Simulation summary

We ran harmonic transition-state theory on optB88-vdW//rev-vdW-DF2 on the reaction Ru(chd)(CO)2* → Ru(chd)(CO)* + CO* on Ru(10-11) (chd: 1,3-cyclohexadiene) (remark: the same calculation in rev-vdW-DF2 missed its lab check on barriers; no saddle was found on the path) and found that its log10 of the rate constant of the forward reaction in s⁻¹ at 200 °C is 12.9, its log10 of the rate constant of the forward reaction in s⁻¹ at 300 °C is 13.1, its log10 of the rate constant of the forward reaction in s⁻¹ at 400 °C is 13.1 and its 300 °C reverse rate constant per site at unit coverages, log10(k/s⁻¹) is 7.4.
When the reaction Mo(EtCp)* + H* → Mo* + EtCpH* on Mo(110) (EtCpH: 1-ethylcyclopentadiene) is calculated with harmonic transition-state theory on r2SCAN+rVV10//rev-vdW-DF2 (remark: the same calculation in rev-vdW-DF2 missed its lab check on barriers; the saddle is only one stage's, and another may be higher; DFT didn't follow the whole path), the log₁₀(k1/s⁻¹), forward step, per site with θ = 1 for each adsorbed reactant, T = 200 °C is -9.7, the log₁₀(k1/s⁻¹), forward step, per site with θ = 1 for each adsorbed reactant, T = 300 °C is -5.8, the log₁₀(k1/s⁻¹), forward step, per site with θ = 1 for each adsorbed reactant, T = 400 °C is -3.0 and the 300 °C reverse rate constant per site at unit coverages, log10(k/s⁻¹) is 2.4.